{"formula": "Ba2AgZn3Sn4", "sg": "P-4m2", "case": "neutral Sn interstitial, 30-atom cell", "xc": "HSE06", "density of states N(E) averaged over approximately E_F ± 0.4 eV [states/eV per atom]": 0.225}
{"formula": "Cu₃DyFe₄O₁₂", "sg": "Im3̄", "xc": "PBEsol", "density of states N(E) averaged over approximately E_F ± 0.4 eV [states/eV per atom]": 0.819, "spin polarisation in the vicinity of the Fermi level [%]": -51.03, "largest atomic spin magnetic moment [μB]": 4.881}
{"formula": "SnTi₆Zn", "sg": "Pm3̄", "case": "point defect Hᵢ×, 32-atom cell, μ_i = μ_i(pure element)", "xc": "PET-OMAD-S (machine-learned potential)", "E_form [eV]": -0.8}
{"formula": "Mg₂RhSr (0 0 1) surface", "sg": "Cmcm", "case": "4.0-Å-thick slab", "xc": "r²SCAN", "density of states N(E) averaged over approximately E_F ± 0.2 eV [states/eV per atom]": 0.457}
{"formula": "Cu₂GeMnS₄", "sg": "Pmn2₁", "experiment": "band gap = 1.9 eV", "xc": "vdW-DF", "calculated largest gap near E_F [eV]": 0.402, "calculated energy of the lowest unoccupied state relative to the highest occupied state [eV]": 0.402}
{"formula": "Fe₂Ge₇Y₃", "sg": "P2/m", "xc": "r²SCAN", "lattice parameter along the a axis [Å]": 4.181, "cell parameter along the b axis [Å]": 4.207, "unit-cell edge length c [Å]": 12.65}
{"formula": "Ga₂S₂Se₂Sr", "sg": "Cccm", "case": "point defect S_Se×, 42 atoms per supercell", "xc": "PBEsol", "calculated largest gap near E_F [eV]": 2.147, "calculated energy of the lowest unoccupied state relative to the highest occupied state [eV]": 2.147}
{"formula": "CaMgNi₃O₈", "sg": "Cm", "xc": "HSE06", "calculated electronic band gap [eV]": 2.6}
{"formula": "Bi₂CaO₄ (0 1 0) surface", "sg": "C2/m", "case": "8.8-Å-thick slab", "xc": "PBEsol", "surface energy [J m-2]": 0.9}
{"formula": "SnGe6Si", "sg": "Amm2", "case": "neutral Ge vacancy (site 1 of 4), 32-atom cell", "xc": "vdW-DF2", "calculated energy of the lowest unoccupied state relative to the highest occupied state [eV]": 0.000}
{"formula": "BiSb₂Sc₄", "sg": "I4̄2d", "case": "point defect V_Bi×, 28 atoms per supercell", "xc": "r²SCAN", "density of states N(E) averaged over approximately E_F ± 0.4 eV [states/eV per atom]": 1.062}
{"formula": "VFe2S4", "sg": "Pm", "xc": "r²SCAN", "volume per atom [Å3/atom]": 16}
{"formula": "Ge₂PtTaZr", "sg": "Cm", "xc": "r²SCAN+SOC", "calculated electronic band gap [eV]": 0.0}
{"formula": "CN₃Nb₂Ti₂", "sg": "P4/mmm", "case": "point defect Nb_Ti× (next to 6 N), 32-atom cell, μ_i = μ_i(pure element)", "xc": "optB88-vdW", "remark": "doubtful: it includes the strain energy of another functional's geometry", "E_form [eV]": 1.7}
{"formula": "Mn2NiO8", "sg": "P-3", "case": "sheet, 2 layers", "xc": "HISS", "ionization potential (IP) [eV]": 9.4}
{"formula": "GaNOZn (0 1 0) surface", "sg": "Pmc2₁", "case": "5.6-Å-thick slab", "xc": "LAK", "calculated lowest direct bandgap [eV]": 2.246}
{"formula": "NaTaO3", "sg": "Cmcm", "case": "neutral O vacancy (site 3 of 3), 40-atom cell", "xc": "HSE06", "remark": "doubtful", "net spin magnetisation per cell [μB]": 2}
{"formula": "LaPdSb₂ (1 0 0) surface", "sg": "P4/nmm", "case": "8.9-Å-thick slab", "xc": "HSE06", "E_vac − E_F [eV]": 3.8}
{"formula": "Cr2Al", "sg": "P-3m1", "case": "(10-10) surface, 3.5 Å film", "xc": "HSE06", "calculated electronic band gap [eV]": 0.0}
{"formula": "AlC₂Hf₄Te (112̄0) surface", "sg": "P6̄m2", "case": "6.7-Å-thick slab", "xc": "r²SCAN", "E_vac − E_F [eV]": 3.6}
{"formula": "AgSc₃Zn₈", "sg": "P3m1", "xc": "HSE06", "calculated electronic band gap [eV]": 0.0}
{"formula": "ordered InSe₀.₇₅S₀.₂₅", "sg": "P2/m", "case": "sheet, 1 layer thick", "xc": "vdW-DF2", "CBM effective mass [m₀]": 0.18}
{"formula": "ordered SrSe₀.₈Te₀.₂ (0 0 1) surface", "sg": "I4/m", "case": "6.3-Å-thick slab", "xc": "r²SCAN+D3(BJ)", "surface energy [J m-2]": 0.5}
{"formula": "Al₂AuTi₃ (1 1 0) surface", "sg": "P4/mmm", "case": "4.0-Å-thick slab", "xc": "r²SCAN", "density of states N(E) averaged over approximately E_F ± 0.2 eV [states/eV per atom]": 1.643}
{"formula": "F₅MnRb₂", "sg": "P4/mmm", "experiment": "a = 6.1, c = 4.14 Å (tetragonal)", "xc": "r²SCAN", "lattice parameter along the a axis [Å]": 6.021, "unit-cell edge length c [Å]": 4.154}
{"formula": "HfN₄NbZr₂", "sg": "P4/mmm", "xc": "AM05", "density of states N(E) averaged over approximately E_F ± 0.4 eV [states/eV per atom]": 0.332}
{"formula": "Au₃KLiNaP₂", "sg": "R3m", "xc": "PBEsol", "volume per atom [Å3/atom]": 22}
{"formula": "ZrTi4NbN6", "sg": "P3m1", "case": "neutral Nb vacancy, 48-atom cell", "xc": "GAM", "density of states N(E) averaged over approximately E_F ± 0.4 eV [states/eV per atom]": 0.411}
{"formula": "Mo₂NbW₅", "sg": "C2/m", "case": "point defect V_W× (next to 2 Nb and 6 W), 24 atoms per supercell", "xc": "PBEsol", "density of states N(E) averaged over approximately E_F ± 0.4 eV [states/eV per atom]": 0.604}
{"formula": "ordered Rb₀.₅K₀.₅N₃", "sg": "I422", "xc": "PET-OMat-S (machine-learned potential)", "G_VRH [GPa]": 9.27, "E_Hill [GPa]": 23.74, "max. Γ phonon freq. (computed cell) [1/cm]": 2133, "ΔH_mix relative to KN₃ (I4/mcm) and RbN₃ (I4/mcm) [meV/atom]": 3.867, "Poisson's ratio (Voigt–Reuss–Hill average)": 0.281, "isotropic aggregate V_P [km s⁻¹]": 3.617}
{"formula": "BiCu₇O₁₂", "sg": "Im3̄", "case": "point defect V_Cu× (6-fold site), 40 atoms per supercell", "xc": "PBEsol", "density of states N(E) averaged over approximately E_F ± 0.4 eV [states/eV per atom]": 0.599}
{"formula": "HfInPd₂ (1 1 0) surface", "sg": "P4/mmm", "case": "4.7-Å-thick slab", "xc": "r²SCAN", "mean NN distance [Å]": 2.682, "slab thickness between the outermost nuclei [Å]": 2.689, "shortest interatomic distance [Å]": 2.618}